ceria (CeO2) (Fm-3m), Sc on Ce's site, in the growth that favours it most, with chemical potentials relative to the elements of -8.01 eV for Sc and -8.97 eV for Ce by r²SCAN with HSE06 band edges (remark: not checked against measurements) → energy of formation for net charge +2 with the electron chemical potential at the VBM -0.03 eV, energy of formation for net charge +1 with the electron chemical potential at the VBM 0.89 eV, energy of formation for net charge 0 with the electron chemical potential at the VBM 2.64 eV, energy of formation for net charge -1 with the electron chemical potential at the VBM 3.32 eV, defect formation energy at mid-gap 1.50 eV
zinc-blende cadmium sulphide (F-43m, #216), copper-for-cadmium substitution, best-case growth conditions for incorporation, μ_Cu = -0.2 eV and μ_Cd = -1.24 eV with the elemental standard states as zero by r²SCAN with HSE06 band edges (remark: not checked against measurements) → energy of formation for net charge -1 with the electron chemical potential at the VBM 1.93 eV